## P42/mnm SnO2 containing 5.7×10²⁰ Ta atoms/cm³ in place of 2.08% of the Sn atoms, neutral dopants in a periodic supercell, undoped r2SCAN lattice parameters, without SOC
r²SCAN results
remark: not checked against measurements
Fermi energy measured from the bottom of the conduction band: 0.878 eV

## In2O3 (Ia-3) with Ti on 3.12% of the In sites (9.5×10²⁰ cm⁻³), periodic array of neutral dopants, site beside 6 O, at the undoped r2SCAN lattice, site symmetry 2, no spin-orbit coupling
TASK on r2SCAN geometries results
remark: not checked against measurements; another form is close in energy, and other methods may prefer it
Fermi energy measured from the bottom of the conduction band: 1.066 eV

## In2O3 (Ia-3) with Sn on 6.25% of the In sites (1.9×10²¹ cm⁻³), periodic array of neutral dopants, site beside 6 O, at the undoped r2SCAN lattice, site symmetry -3, no spin-orbit coupling
r²SCAN results
remark: not checked against measurements; another form is close in energy, and other methods may prefer it
Fermi energy measured from the bottom of the conduction band: 1.703 eV

## InGaZnO4 (space group R3m) with 6.25% Ta substitution on the Ga sublattice (7.7×10²⁰ cm⁻³), Ga and Zn on separate crystal planes, periodically arranged neutral dopants, cell fixed to the undoped r2SCAN one, spin-orbit interaction omitted
LAK on r2SCAN geometries results
remark: not checked against measurements
penetration of the Fermi level into the rigid conduction band of the undoped host filled with as many electrons: 1.387 eV
rigid-band DOS at EF of the host at the same n-type carrier concentration: 2.2e+21 per eV per cm³

## In2O3 (Ia-3) with Si on 6.25% of the In sites (1.9×10²¹ cm⁻³), periodic array of neutral dopants, site beside 6 O, at the undoped r2SCAN lattice, site symmetry -3, no spin-orbit coupling
HSE06 on r2SCAN geometries results
remark: not checked against measurements; another form is close in energy, and other methods may prefer it
penetration of the Fermi level into the rigid conduction band of the undoped host filled with as many electrons: 1.708 eV
rigid-band DOS at EF of the host at the same n-type carrier concentration: 2.3e+21 per eV per cm³

## GaN:O (P63mc, [O] = 2.7×10²¹ cm⁻³, 6.25% of N sites), neutral dopants in a periodic supercell, undoped r2SCAN lattice parameters, without SOC
LAK on r2SCAN geometries results
remark: not checked against measurements
penetration of the Fermi level into the rigid conduction band of the undoped host filled with as many electrons: 1.853 eV
rigid-band DOS at EF of the host at the same n-type carrier concentration: 3.6e+21 per eV per cm³

## monoclinic β polymorph of Ga2O3 (C2/m) with Ga-site Sn doping (site fraction 8.33%, dopant density 3.2×10²¹/cm³), ordered array of neutral impurities, 6 nearest-neighbor O, pure host's r2SCAN lattice, local symmetry Cs, spin-orbit coupling neglected
r²SCAN results
remark: not checked against measurements
Fermi energy measured from the bottom of the conduction band in the dopant-free host with as many added electrons and a uniform neutralizing background: 1.909 eV

## monoclinic Ga2O3 (β phase, C2/m) with a substitutional Ge density of 9.5×10²⁰/cm³ (2.5% of the Ga lattice sites), ordered array of neutral impurities, 4 nearest-neighbor O, pure host's r2SCAN lattice, local symmetry Cs, spin-orbit coupling neglected
LAK on r2SCAN geometries results
remark: not checked against measurements; another form is close in energy, and other methods may prefer it
penetration of the Fermi level into the rigid conduction band of the undoped host filled with as many electrons: 1.024 eV
rigid-band DOS at EF of the host at the same n-type carrier concentration: 1.7e+21 per eV per cm³